First-principles data

Crystal & Symmetry & Case & Theory & Remark & Result \\
\hline
CuPd2In & Fm-3m & - & TPSS & - & density of electronic states g(E) within roughly 0.2 eV on either side of the Fermi level 0.409 states/eV per atom; Fermi velocity averaged over the Fermi surface 7.997 10⁵ m/s \\
TaNi6Sb & Cmmm & - & GGA-PBEsol & - & density of electronic states g(E) within roughly 0.2 eV on either side of the Fermi level 0.530 states/eV per atom; arithmetic mean of the Voigt and Reuss shear moduli 81.97 GPa; modulus of elasticity (Hill average) 218.6 GPa; Poisson's ratio from the Hill-averaged bulk and shear moduli 0.333; longitudinal acoustic velocity (polycrystalline average) 5.409 km/s; transverse sound velocity vt of the polycrystalline aggregate 2.705 km/s \\
AuKCs2F6 & Fm-3m & - & HSE & doubtful: a missing or small moment may come from starting with too little spin, or none & density of electronic states g(E) within roughly 0.2 eV on either side of the Fermi level 1.041 states/eV per atom \\
Si4C3Ge & P-43m & pressurized to 16 GPa & HSE & - & density of electronic states g(E) within roughly 0.2 eV on either side of the Fermi level 0.079 states/eV per atom \\
Al2Cu2MgBa & P-3m1 & - & LDA & - & density of electronic states g(E) within roughly 0.2 eV on either side of the Fermi level 0.512 states/eV per atom \\
Ti4AsN2S & P-6m2 & - & r²SCAN & - & density of electronic states g(E) within roughly 0.2 eV on either side of the Fermi level 0.348 states/eV per atom \\
SnHgCu2Se3Te & Cm & (010)-plane biaxial strain: -1.5% & r²SCAN & - & density of electronic states g(E) within roughly 0.2 eV on either side of the Fermi level 0.068 states/eV per atom; ΔE vs. the undeformed cell 3.541 meV per atom; average in-plane normal stress (+ tensile, − compressive) -1.442 GPa \\
Ag2Mg2Sr2Si3Ge & C2 & - & GGA-PBEsol & - & density of electronic states g(E) within roughly 0.2 eV on either side of the Fermi level 0.227 states/eV per atom; arithmetic mean of the Voigt and Reuss shear moduli 46.13 GPa; modulus of elasticity (Hill average) 112.1 GPa; Poisson's ratio from the Hill-averaged bulk and shear moduli 0.215; longitudinal acoustic velocity (polycrystalline average) 5.153 km/s; transverse sound velocity vt of the polycrystalline aggregate 3.105 km/s \\
PtNiNb & C2/c & - & LDA & - & density of electronic states g(E) within roughly 0.2 eV on either side of the Fermi level 0.713 states/eV per atom \\
Zn3La & Pmmn & - & r2SCAN+SOC & - & density of electronic states g(E) within roughly 0.2 eV on either side of the Fermi level 0.661 states/eV per atom \\
BiCuOTe & P4/nmm & uniaxial ε_[100] = +1.5%, ε⊥ = 0 & r2SCAN+SOC & - & density of electronic states g(E) within roughly 0.2 eV on either side of the Fermi level 0.114 states/eV per atom \\
BaPd2Sn2 & C2/m & +2.4% uniaxial strain along [100] & MVS & - & density of electronic states g(E) within roughly 0.2 eV on either side of the Fermi level 0.526 states/eV per atom \\
Au2YSi2 & I4/mmm & fixed YFe2Si2 cell & GGA-PBEsol & - & density of electronic states g(E) within roughly 0.2 eV on either side of the Fermi level 0.212 states/eV per atom \\
Zr2MoAu & Fm-3m & +2% biaxial strain in the (001) plane & MS-PBEl & - & density of electronic states g(E) within roughly 0.2 eV on either side of the Fermi level 0.812 states/eV per atom; Fermi velocity averaged over the Fermi surface 3.931 10⁵ m/s; ΔE vs. the undeformed cell 8.128 meV per atom; average in-plane normal stress (+ tensile, − compressive) 3.686 GPa \\
NiRu & P3m1 & - & HSE & - & density of electronic states g(E) within roughly 0.2 eV on either side of the Fermi level 0.872 states/eV per atom \\
GaRhFeZr & F-43m & (001)-plane biaxial strain: +0.75% & BLYP & - & density of electronic states g(E) within roughly 0.2 eV on either side of the Fermi level 0.213 states/eV per atom; Fermi velocity averaged over the Fermi surface 2.539 10⁵ m/s; ΔE vs. the undeformed cell 1.277 meV per atom; average in-plane normal stress (+ tensile, − compressive) 1.927 GPa \\
Al5P3Bi2 & R3m & fixed Al5P3Sb2 cell & r2SCAN+D4 & - & density of electronic states g(E) within roughly 0.2 eV on either side of the Fermi level 0.082 states/eV per atom \\
Pb2In2KCs & P4mm & shear strain of +2.25% between the [100] and [001] directions & r²SCAN & doubtful & density of electronic states g(E) within roughly 0.2 eV on either side of the Fermi level 0.176 states/eV per atom \\
Al5N2AsSb2 & R3m & - & LDA & - & density of electronic states g(E) within roughly 0.2 eV on either side of the Fermi level 0.320 states/eV per atom \\
tricopper silicide (Cu3Si) & P63/mmc & - & HSE & - & density of electronic states g(E) within roughly 0.2 eV on either side of the Fermi level 0.237 states/eV per atom \\
ZnIr3 & P-6m2 & fixed Co3Zn cell & optB86b-vdW & - & density of electronic states g(E) within roughly 0.2 eV on either side of the Fermi level 0.678 states/eV per atom; Fermi velocity averaged over the Fermi surface 5.311 10⁵ m/s \\
HgCu2SiSe2Te2 & Fmm2 & - & GGA-PBEsol & - & density of electronic states g(E) within roughly 0.2 eV on either side of the Fermi level 0.059 states/eV per atom; arithmetic mean of the Voigt and Reuss shear moduli 22.98 GPa; modulus of elasticity (Hill average) 61.27 GPa; Poisson's ratio from the Hill-averaged bulk and shear moduli 0.333; longitudinal acoustic velocity (polycrystalline average) 3.765 km/s; transverse sound velocity vt of the polycrystalline aggregate 1.884 km/s \\
AlRuTa & Cmcm & - & AM05 & - & density of electronic states g(E) within roughly 0.2 eV on either side of the Fermi level 0.406 states/eV per atom \\
MgYAuGa & F-43m & - & GGA-PBEsol & doubtful & density of electronic states g(E) within roughly 0.2 eV on either side of the Fermi level 0.335 states/eV per atom; Fermi velocity averaged over the Fermi surface 8.335 10⁵ m/s \\